DFT results

Compound & Symmetry & Case & Method & Result \\
\hline
B4 zinc monoxide & - & magnesium substitutional on zinc, charge 0, C3v symmetry, local vibrational mode: the highest of 2, 2-fold degenerate, in a phonon gap & DFT-r2SCAN & share of the mode's kinetic energy (on the defect's Mg) 0.38; share of the mode's kinetic energy (on an O 1.96 Å from the defect's Mg, the highest in share of 3 such) 0.06; share of the mode's kinetic energy (on an O 1.96 Å from the defect's Mg, the 2nd highest in share of 3 such) 0.06; share of the mode's kinetic energy (on an O 1.96 Å from the defect's Mg, the 3rd highest in share of 3 such) 0.06; share of the mode's kinetic energy (on a nearby Zn, the highest in share of 3 such) 0.05; share of the mode's kinetic energy (on a nearby Zn, the 2nd highest in share of 3 such) 0.04 \\
m-zirconium(IV) oxide & - & lanthanum–hydrogen complex (La$_\text{Zr}$–H$_\text{i}$), charge -2, C1 symmetry, local vibrational mode: the highest of 3 & DFT-r2SCAN & share of the mode's kinetic energy (on the defect's H) 0.97 \\
low quartz (silicon(IV) oxide) & - & carbon–fluorine complex (C$_\text{Si}$–F$_\text{O}$), charge +1, C1 symmetry, local vibrational mode: the highest of 4 & DFT-r2SCAN & share of the mode's kinetic energy (on the defect's C) 0.67; share of the mode's kinetic energy (on an O 1.27 Å from the defect's C) 0.21; share of the mode's kinetic energy (on an O 1.28 Å from the defect's C) 0.06; angle of the motion from the c axis (for the defect's C) 48 degrees \\
4H-SiC & P63mc & C on Si's site next to P on Si's site, 4H polytype, charge +1, C1 symmetry, local vibrational mode: the 5th highest of 7, mostly of atoms other than the defect's C and P, in a phonon gap & DFT-r2SCAN & share of the mode's kinetic energy (on a C 1.68 Å from the defect's C, the higher in share of 2 such) 0.16; share of the mode's kinetic energy (on a C 1.67 Å from the defect's C) 0.12; share of the mode's kinetic energy (on a C 1.72 Å from the defect's C) 0.12; share of the mode's kinetic energy (on a C 1.84 Å from the defect's P) 0.11; share of the mode's kinetic energy (on a C 1.81 Å from the defect's P) 0.07; share of the mode's kinetic energy (on the defect's C) 0.06 \\